DFT results

| Crystal | Case | Theory | Remark | Result |
|---|---|---|---|---|
| Ru on the Cu site at the (112)[1-10] symmetric tilt grain boundary in θ-CuAl2 | solute coverage of one atom per 0.83 nm² | PBEsol | not checked against measurements | solute segregation energy to the energetically preferred site from a substitutional site in bulk CuAl2 (negative if bound) -0.84 eV |
| Cl substituting for Al at the coincidence θ-CuAl2–TaN interface (Al-terminated CuAl2(001), N-terminated WC-type TaN(0001)) | one impurity atom per 1.08 nm², near-coincidence match of 3:15 surface cells, in-plane rotation 15°, misfit accommodated by straining TaN 0.1% and -3.7% | RPBE | not checked against measurements; an idealized interface, with no sites tried inside the TaN; may depend strongly on the coverage; the solute relaxes over 1 Å off that site | solute segregation energy to the energetically preferred site from a substitutional site in bulk CuAl2 (negative if bound) -1.67 eV |
| Ag substituting for Cu at the coincidence interface of Al-terminated θ-CuAl2(001) with two sheets of graphene | area per solute 1.08 nm², commensurate at 3:20 surface cells, twist angle of 15°, in-plane strains of 3.5% and -0.4% in the graphene | r²SCAN+rVV10 | not checked against measurements; an idealized interface, with no sites tried inside the graphene | solute segregation energy to the energetically preferred site from a substitutional site in bulk CuAl2 (negative if bound) -0.43 eV |
| Co substituting for Al at the coincidence interface of Al-terminated θ-CuAl2(001) with Ti(0001) | replacing one Al atom 1.1 Å from the interface, one solute per 1.08 nm², 3:15 commensurate surface cells, twist angle 15°, in-plane strains of 0.1% and -3.6% in Ti | r²SCAN | not checked against measurements; an idealized interface, with no sites tried inside the Ti; the partner has distorted; may depend strongly on the coverage; the host has moments that may be an artifact; the interface was relaxed in a higher electronic state | solute segregation energy, referenced to a substitutional site in bulk CuAl2 (negative values favour segregation) -1.02 eV |